Computed values

Formula  Theory  Remark  Relative energy of substitutional In, referenced to the most stable In state there [eV]  Energy of the In–vacancy complex on Cu sites above the most stable In configuration there [eV]
volume diffusion of In in fcc Cu  DFT-PBEsol  the same calculation in r2SCAN missed its lab check  0.00  0.96